Simulation summary

ε-Ti2N (space group P42/mnm) | r2SCAN meta-GGA | ρ 4.95 g/cm3 | energy above the convex hull of competing phases -52 meV/atom | E_coh 6.18 eV per atom | density of states at the Fermi energy 0.45 per eV per atom [experiment: density = 4.913 g/cm³ (X-ray density)]
BaO₃Si (space group R3̄m) | r2SCAN meta-GGA | net magnetization 0.00 μ_B/atom
HgCd7S16 (space group R-3), temperature: 300 | r2SCAN+rVV10 | κ_L along the highest-κ direction at 300 K (r2SCAN, BTE) 1.62 W/m-K | isotopically pure average lattice thermal conductivity at 300 K (r2SCAN, BTE) 1.56 W/m-K | four-phonon scattering rate of heat-carrying phonons normalized to their total rate at 300 K (Boltzmann equation, r2SCAN functional) 12.5 % | r2SCAN BTE mean free path Λ_50 at 50% thermal conductivity accumulation at 300 K 13.8 nm | κ_L along a at 300 K (BTE, r2SCAN) 1.52 W/m-K | b-axis lattice thermal conductivity at 300 K from the Boltzmann transport equation with r2SCAN 1.52 W/m-K
HNOSn (space group Pnma), (110) surface plane | r2SCAN+rVV10 | surface energy σ 1.12 J m-2
Cu₂HgO₄Rb₄ (space group P2₁/c) | r2SCAN+U | ρ 4.69 g/cm3 | energy above the convex hull of competing phases 38 meV/atom
Bi₃F₁₆Rb₄Sb (space group P1), no spin | r2SCAN meta-GGA | E_f -2.75 eV per atom
HfRh₂Sb₂Zr (space group P4̄m2) | r2SCAN meta-GGA | bulk modulus B_0 151 GPa
AgCa₂Cu₂LaO₆ (space group P4/mmm) | r2SCAN meta-GGA | lowest principal plasma energy 0.13 eV | ratio of the second-largest to the largest principal plasma energy 1 | fraction of incident solar radiation absorbed by a flat surface 55 % | visible light transmission (VLT) at 10 nm film thickness 89 % | −Re(ε)/Im(ε) at a wavelength of 633 nm 0.00 | R(633 nm) 30 %